ScInGa2Se6 [No. 164], As incorporated on the Se sublattice (As_Se) (next to 3 Ga), 1 in 18
functional: PBEsol
electronic density of states near the Fermi level (within about 0.4 eV): 0.271 states/eV per atom

Ga3AlN4 [No. 156], neutral native Al interstitial (Al_i), 32-atom cell
functional: WC
remark: doubtful
total spin moment per cell: 0.059 μB
maximum spin magnetic moment on a single atom: 0.013 μB

Zr2CN [No. 123], neutral native C interstitial (C_i), 32-atom cell, from the pure elements
functional: PBE
remark: doubtful: it includes the strain energy of another functional's geometry
formation energy E_f: 4.41 eV

TaTi3Si3Ge [Pmm2]
functional: PBEsol
electronic density of states near the Fermi level (within about 0.4 eV): 0.594 states/eV per atom

HfZr3P4I4 [No. 156]
functional: PBE+D3(BJ)
calculated energy gap: 1.44 eV

As2Te3 [C2/m], neutral Te vacancy (site 2 of 3), 30-atom cell
functional: PBE+D3(BJ)
average outward displacement of the defect's nearest neighbors: 0.155 Å
maximum atomic displacement in the host lattice: 0.660 Å

TaSnS4 [No. 10], free-standing 2D crystal, 1 layer
functional: rev-vdW-DF2
work function Φ: 5.76 eV

Ta4NbN5 [P-6m2]
functional: PBEsol
electronic density of states near the Fermi level (within about 0.4 eV): 0.070 states/eV per atom

GeSi2C2Sn [No. 8], (010) surface plane, 7.0 Å film
functional: PBE
valence band maximum below the vacuum level: 4.72 eV

hcp Al [P63/mmc], (10-10) surface, 14.8 Å film
functional: PW91
remark: doubtful: it includes the strain energy of another functional's geometry
specific surface energy: 0.76 J m-2
lab value: Al (Fm-3m): mean surface energy 0.98 J/m² (solid-vapor surface)

LaPtIn [No. 189], (10-10) surface plane, 20.2 Å film
functional: PBE
specific surface energy: 1.03 J m-2

carbon (C), Si substitutional (Si_C) in a sheet, 3.12% Si
functional: LAK
remark: doubtful
valence band maximum below the vacuum level: 4.48 eV

pyrite-type platinum diantimonide [No. 205], (001) surface plane, 9.8 Å film
functional: PBE
avg. NN distance r_NN: 2.649 Å
z_max − z_min of the slab's atomic positions: 7.992 Å
closest atom–atom distance: 2.638 Å

GeSi2 [P3m1], (11-20) surface, 5.9 Å film, hydrogen-capped
functional: LDA
valence band maximum below the vacuum level: 4.92 eV

Ir3Pt [P63/mmc]
functional: PBEsol
calculated energy gap: 0.00 eV

SbGaSe2Te [No. 160], free-standing 2D crystal, 1 layer
functional: LDA
remark: doubtful
electron affinity (EA): 4.63 eV